Calculated properties

The reaction BuCHCH2 → C6H11* + H* (by C-H scission; BuCHCH2 = 1-hexene) on bare Mo(110) (1.12 nm² cell) was studied in r²SCAN+rVV10, where its dTS(C–H) of the bond cleaved in the reaction equals 1.62 Å, its lower bound on ν_imag of the transition state equals 956 cm⁻¹ and its ΔE_ZPE of the transition state with respect to the isolated reactants equals -0.24 eV.